Simulation summary

| Formula | Space group | Method | Result |
|---|---|---|---|
| LaY2GaC | P4/mmm | r2SCAN | interband part of Im ε(ω) at a photon energy of 0.5 eV 25; interband part of Im ε(ω) at a photon energy of 0.75 eV 20; interband part of Im ε(ω) at a photon energy of 1 eV 17; interband part of Im ε(ω) at a photon energy of 1.25 eV 19; interband part of Im ε(ω) at a photon energy of 1.5 eV 22; interband part of Im ε(ω) at a photon energy of 2 eV 18 |
| TbFe4P12 | Im-3 | r2SCAN | interband part of Im ε(ω) at a photon energy of 0.5 eV 16; interband part of Im ε(ω) at a photon energy of 0.75 eV 5.2; interband part of Im ε(ω) at a photon energy of 1 eV 3.9; interband part of Im ε(ω) at a photon energy of 1.25 eV 1.5; interband part of Im ε(ω) at a photon energy of 1.5 eV 2.9; interband part of Im ε(ω) at a photon energy of 2 eV 15 |
| CuAsO3 | R-3 | r2SCAN | interband part of Im ε(ω) at a photon energy of 0.5 eV 6.3; interband part of Im ε(ω) at a photon energy of 0.75 eV 4.1; interband part of Im ε(ω) at a photon energy of 1 eV 3.2; interband part of Im ε(ω) at a photon energy of 1.25 eV 2.9; interband part of Im ε(ω) at a photon energy of 1.5 eV 3.0; interband part of Im ε(ω) at a photon energy of 2 eV 2.7 |
| Mg2Au8Zn | Immm | r2SCAN | interband part of Im ε(ω) at a photon energy of 3 eV 6.4; interband part of Im ε(ω) at a photon energy of 5 eV 4.2 |
| Pd6Zn5Si | Immm | r2SCAN | interband part of Im ε(ω) at a photon energy of 0.5 eV 70; interband part of Im ε(ω) at a photon energy of 0.75 eV 46; interband part of Im ε(ω) at a photon energy of 1 eV 25; interband part of Im ε(ω) at a photon energy of 1.25 eV 14; interband part of Im ε(ω) at a photon energy of 1.5 eV 9.7; interband part of Im ε(ω) at a photon energy of 2 eV 7.6 |
| CaAg | Pnma | r2SCAN | interband part of Im ε(ω) at a photon energy of 3 eV 2.8; interband part of Im ε(ω) at a photon energy of 5 eV 2.7 |
| TaNi4Ir | F-43m | r2SCAN | interband part of Im ε(ω) at a photon energy of 0.5 eV 107; interband part of Im ε(ω) at a photon energy of 0.75 eV 99; interband part of Im ε(ω) at a photon energy of 1 eV 47; interband part of Im ε(ω) at a photon energy of 1.25 eV 35; interband part of Im ε(ω) at a photon energy of 1.5 eV 35; interband part of Im ε(ω) at a photon energy of 2 eV 30 |
| BaCu2In | R-3m | r2SCAN | interband part of Im ε(ω) at a photon energy of 0.5 eV 32; interband part of Im ε(ω) at a photon energy of 0.75 eV 26; interband part of Im ε(ω) at a photon energy of 1 eV 20; interband part of Im ε(ω) at a photon energy of 1.25 eV 12; interband part of Im ε(ω) at a photon energy of 1.5 eV 11; interband part of Im ε(ω) at a photon energy of 2 eV 8.8 |
| Ba2CaPt7Al2 | R-3m | r2SCAN | interband part of Im ε(ω) at a photon energy of 0.5 eV 72; interband part of Im ε(ω) at a photon energy of 0.75 eV 49; interband part of Im ε(ω) at a photon energy of 1 eV 36; interband part of Im ε(ω) at a photon energy of 1.25 eV 34; interband part of Im ε(ω) at a photon energy of 1.5 eV 28; interband part of Im ε(ω) at a photon energy of 2 eV 17 |
| MAB phase Mo2AlB2 | Cmmm | r2SCAN | interband part of Im ε(ω) at a photon energy of 3 eV 23; interband part of Im ε(ω) at a photon energy of 5 eV 10 |
| Zr2ZnN | R-3m | r2SCAN | interband part of Im ε(ω) at a photon energy of 3 eV 11; interband part of Im ε(ω) at a photon energy of 5 eV 6.9 |
| Rh5Ir | P4/mmm | r2SCAN | interband part of Im ε(ω) at a photon energy of 3 eV 16; interband part of Im ε(ω) at a photon energy of 5 eV 3.9 |
| Ti6Ru5Ga | Immm | r2SCAN | interband part of Im ε(ω) at a photon energy of 0.5 eV 23; interband part of Im ε(ω) at a photon energy of 0.75 eV 35; interband part of Im ε(ω) at a photon energy of 1 eV 34; interband part of Im ε(ω) at a photon energy of 1.25 eV 35; interband part of Im ε(ω) at a photon energy of 1.5 eV 34; interband part of Im ε(ω) at a photon energy of 2 eV 29 |
| antiperovskite La3SnC | - | r2SCAN | interband part of Im ε(ω) at a photon energy of 0.5 eV 6.1; interband part of Im ε(ω) at a photon energy of 0.75 eV 19; interband part of Im ε(ω) at a photon energy of 1 eV 33; interband part of Im ε(ω) at a photon energy of 1.25 eV 15; interband part of Im ε(ω) at a photon energy of 1.5 eV 12; interband part of Im ε(ω) at a photon energy of 2 eV 13 |
| RhPdSn6 | C2/m | r2SCAN | interband part of Im ε(ω) at a photon energy of 3 eV 13; interband part of Im ε(ω) at a photon energy of 5 eV 6.6 |
| Mg2WRh5B2 | P4/mbm | r2SCAN | interband part of Im ε(ω) at a photon energy of 3 eV 17; interband part of Im ε(ω) at a photon energy of 5 eV 9.0 |
| Rb2MgTlSb2 | Ibam | r²SCAN+rVV10 | interband part of Im ε(ω) at a photon energy of 0.5 eV 0.08; interband part of Im ε(ω) at a photon energy of 0.75 eV 0.67; interband part of Im ε(ω) at a photon energy of 1 eV 2.3; interband part of Im ε(ω) at a photon energy of 1.25 eV 7.6; interband part of Im ε(ω) at a photon energy of 1.5 eV 5.8; interband part of Im ε(ω) at a photon energy of 2 eV 5.2 |
| Ba2ZnAl7 | P-4m2 | r2SCAN | interband part of Im ε(ω) at a photon energy of 0.5 eV 49; interband part of Im ε(ω) at a photon energy of 0.75 eV 40; interband part of Im ε(ω) at a photon energy of 1 eV 24; interband part of Im ε(ω) at a photon energy of 1.25 eV 17; interband part of Im ε(ω) at a photon energy of 1.5 eV 20; interband part of Im ε(ω) at a photon energy of 2 eV 33 |
| CaLaAgGe | F-43m | r2SCAN | interband part of Im ε(ω) at a photon energy of 0.5 eV 35; interband part of Im ε(ω) at a photon energy of 0.75 eV 18; interband part of Im ε(ω) at a photon energy of 1 eV 14; interband part of Im ε(ω) at a photon energy of 1.25 eV 15; interband part of Im ε(ω) at a photon energy of 1.5 eV 22; interband part of Im ε(ω) at a photon energy of 2 eV 16 |
| Sr2Au3InAl4 | P-4m2 | r2SCAN | interband part of Im ε(ω) at a photon energy of 0.5 eV 74; interband part of Im ε(ω) at a photon energy of 0.75 eV 31; interband part of Im ε(ω) at a photon energy of 1 eV 30; interband part of Im ε(ω) at a photon energy of 1.25 eV 20; interband part of Im ε(ω) at a photon energy of 1.5 eV 16; interband part of Im ε(ω) at a photon energy of 2 eV 16 |
| MgNi3Al9 | C2/m | r2SCAN | interband part of Im ε(ω) at a photon energy of 3 eV 18; interband part of Im ε(ω) at a photon energy of 5 eV 7.1 |
| La5MgIn6 | Immm | r2SCAN | interband part of Im ε(ω) at a photon energy of 0.5 eV 51; interband part of Im ε(ω) at a photon energy of 0.75 eV 48; interband part of Im ε(ω) at a photon energy of 1 eV 43; interband part of Im ε(ω) at a photon energy of 1.25 eV 35; interband part of Im ε(ω) at a photon energy of 1.5 eV 31; interband part of Im ε(ω) at a photon energy of 2 eV 27 |
| Cm | Fm-3m | r2SCAN | interband part of Im ε(ω) at a photon energy of 0.5 eV 72; interband part of Im ε(ω) at a photon energy of 0.75 eV 32; interband part of Im ε(ω) at a photon energy of 1 eV 31; interband part of Im ε(ω) at a photon energy of 1.25 eV 37; interband part of Im ε(ω) at a photon energy of 1.5 eV 40; interband part of Im ε(ω) at a photon energy of 2 eV 21 |
| Ba2Au3Ga4Al | P-4m2 | r2SCAN | interband part of Im ε(ω) at a photon energy of 0.5 eV 72; interband part of Im ε(ω) at a photon energy of 0.75 eV 36; interband part of Im ε(ω) at a photon energy of 1 eV 25; interband part of Im ε(ω) at a photon energy of 1.25 eV 20; interband part of Im ε(ω) at a photon energy of 1.5 eV 21; interband part of Im ε(ω) at a photon energy of 2 eV 21 |
| Mg2TiIr5Si2 | P4/mbm | r2SCAN | interband part of Im ε(ω) at a photon energy of 0.5 eV 72; interband part of Im ε(ω) at a photon energy of 0.75 eV 35; interband part of Im ε(ω) at a photon energy of 1 eV 21; interband part of Im ε(ω) at a photon energy of 1.25 eV 17; interband part of Im ε(ω) at a photon energy of 1.5 eV 16; interband part of Im ε(ω) at a photon energy of 2 eV 19 |
| Sc3RhIn3Sn2 | P-62m | r2SCAN | interband part of Im ε(ω) at a photon energy of 0.5 eV 11; interband part of Im ε(ω) at a photon energy of 0.75 eV 13; interband part of Im ε(ω) at a photon energy of 1 eV 21; interband part of Im ε(ω) at a photon energy of 1.25 eV 19; interband part of Im ε(ω) at a photon energy of 1.5 eV 24; interband part of Im ε(ω) at a photon energy of 2 eV 17 |
| Ti2NbB6 | P6/mmm | r2SCAN | interband part of Im ε(ω) at a photon energy of 0.5 eV 17; interband part of Im ε(ω) at a photon energy of 0.75 eV 21; interband part of Im ε(ω) at a photon energy of 1 eV 22; interband part of Im ε(ω) at a photon energy of 1.25 eV 20; interband part of Im ε(ω) at a photon energy of 1.5 eV 20; interband part of Im ε(ω) at a photon energy of 2 eV 20 |
| BaRhZn3 | Pm-3m | r2SCAN | interband part of Im ε(ω) at a photon energy of 3 eV 11; interband part of Im ε(ω) at a photon energy of 5 eV 5.7 |
| Li7Sn2 | Cmmm | r2SCAN | interband part of Im ε(ω) at a photon energy of 0.5 eV 5.3; interband part of Im ε(ω) at a photon energy of 0.75 eV 8.1; interband part of Im ε(ω) at a photon energy of 1 eV 17; interband part of Im ε(ω) at a photon energy of 1.25 eV 16; interband part of Im ε(ω) at a photon energy of 1.5 eV 17; interband part of Im ε(ω) at a photon energy of 2 eV 21 |
| ordered YSn0.5Ge0.5 | P21/m | r2SCAN | interband part of Im ε(ω) at a photon energy of 3 eV 16; interband part of Im ε(ω) at a photon energy of 5 eV 9.6 |
| SrCaGa3 | Cmcm | r2SCAN | interband part of Im ε(ω) at a photon energy of 3 eV 9.3; interband part of Im ε(ω) at a photon energy of 5 eV 6.3 |
| PrAu2In4 | Pnma | r2SCAN | interband part of Im ε(ω) at a photon energy of 0.5 eV 76; interband part of Im ε(ω) at a photon energy of 0.75 eV 49; interband part of Im ε(ω) at a photon energy of 1 eV 39; interband part of Im ε(ω) at a photon energy of 1.25 eV 39; interband part of Im ε(ω) at a photon energy of 1.5 eV 35; interband part of Im ε(ω) at a photon energy of 2 eV 33 |